We ran a collision-limit estimate on ωB97M-V//PBE0-D3(BJ) on the gas-phase reaction Sn(tBu)Cl3 → SnCl3 + tBu (remark: not checked against measurements) and found that its maximum possible log10 k∞ at 200 °C, k∞ in s⁻¹ is -7.8, its maximum possible log10 k∞ at 300 °C, k∞ in s⁻¹ is -2.9 and its maximum possible log10 k∞ at 400 °C, k∞ in s⁻¹ is 0.6. When the gas-phase reaction PEt → P + Et is calculated with a collision-limit estimate on ωB97M-V//PBE0-D3(BJ) (remark: not checked against measurements), the maximum possible log10 k∞ at 200 °C, k∞ in s⁻¹ is -12.0, the maximum possible log10 k∞ at 300 °C, k∞ in s⁻¹ is -7.0 and the maximum possible log10 k∞ at 400 °C, k∞ in s⁻¹ is -3.4. We ran a collision-limit estimate on PBE0-D3(BJ) on the gas-phase reaction Si(iBu)4 → Si(iBu)3 + iBu (remark: not checked against measurements) and found that its maximum possible log10 k∞ at 200 °C, k∞ in s⁻¹ is -16.4, its maximum possible log10 k∞ at 300 °C, k∞ in s⁻¹ is -9.7 and its maximum possible log10 k∞ at 400 °C, k∞ in s⁻¹ is -5.0. When the gas-phase reaction Mo(NMe2)5 → Mo(NMe2)4 + NMe2 is calculated with a collision-limit estimate on ωB97M-V//PBE0-D3(BJ) (remark: not checked against measurements), the maximum possible log10 k∞ at 200 °C, k∞ in s⁻¹ is 8.1, the maximum possible log10 k∞ at 300 °C, k∞ in s⁻¹ is 10.0 and the maximum possible log10 k∞ at 400 °C, k∞ in s⁻¹ is 11.4.